1. hexagonal Ni₃Co₃ReW [P6̄m2, hexagonal]: r2SCAN average volume per atom 11.5 Å³ per atom